Within transition-state theory on rev-vdW-DF2//r²SCAN+rVV10 (no better than guessing on published processes), the initial uptake of tetrakis(tert-butoxo)hafnium after the inhibitor acetylacetone (enol) (100 Pa; a full layer wherever it stays) on bare Ru(0001) versus amorphous HfO2 with 6.7 OH per nm² (precursor at 10 Pa) (remark: this method missed its lab check on sticking probabilities; first steps on ideal surfaces, not a film's selectivity; one patch of a glass that a learned potential made; the limits are for a further step that takes 1 s or no time; this approach missed its lab check on selectivity; uptake on HfO2 may be too low) is found to have a lower limit of log10 of the uptake rate on Ru(0001) over that on HfO2 (150 °C) of 32.8, a lower limit of log10 of the uptake rate on Ru(0001) over that on HfO2 (250 °C) of 27.4, a upper limit of log10 of the uptake rate on Ru(0001) over that on HfO2 (150 °C) of 42.0 and a upper limit of log10 of the uptake rate on Ru(0001) over that on HfO2 (250 °C) of 34.8.